First-principles data

- SiTe3Tl2 (#14), temperature: 300: Boltzmann equation in r2SCAN+rVV10 κ_l,avg (300 K, phonon BTE, r2SCAN) 0.28 W/mK, lowest principal lattice thermal conductivity at 300 K from the phonon Boltzmann equation with r2SCAN force constants 0.24 W/mK, ratio of κ_L in the most conductive direction to that in the least conductive at 300 K (Boltzmann transport, r²SCAN) 1.29, ⟨Γ/ω⟩ (phonon BTE, r2SCAN, 300 K) 5.70 %, wave-like tunneling fraction of the lattice thermal conductivity at 300 K from the Boltzmann transport equation with r2SCAN 36.00 %
- Ga2GeN4Zn (110) surface (#7): r2SCAN meta-GGA (remark: may be polar) surface energy per unit area 1.8 J/m2
- AsGe2Si (#148): Boltzmann equation in r2SCAN+D4 wave-like tunneling fraction of the lattice thermal conductivity at 300 K from the Boltzmann transport equation with r2SCAN 1.70 %, κ_l,avg (300 K, phonon BTE, r2SCAN) 14.67 W/mK, mean fractional phonon linewidth ⟨Γ/ω⟩ at T = 300 K from vdW-corrected r²SCAN 0.5 %, vdW-corrected r2SCAN phonon thermal conductivity κ_ph in the direction of poorest heat conduction at 300 K 13.18 W/mK, ratio of κ_L in the most conductive direction to that in the least conductive at 300 K (Boltzmann transport, r²SCAN) 1.34
- Ga3N3OZn (#160): r2SCAN meta-GGA calculated density 5.99 g/cc, energy above the lowest-energy combination of other phases 13 meV/atom, E_coh 4.26 eV/atom